Computed values

formula	system	functional	remark	shortest bond length O-O [Å]	longest bond length O-O [Å]	height above the adsorbate-free surface's top heavy atom [Å]
α-cristobalite SiO2(101) with 4.9 single silanols per nm²	O atom (in C4H10AlO4; bonded to 2 O) of the adsorbed product of the step O-AlMe(OiPr)* + O3 → O-Al(OiPr)(CH2-OOOH)* (earlier: AlMe2(OiPr) monomer binds at O-H and loses Me as CH4), coverage 0.61 per nm²	r2SCAN+rVV10	the product may have lower forms	1.39	1.49	2.4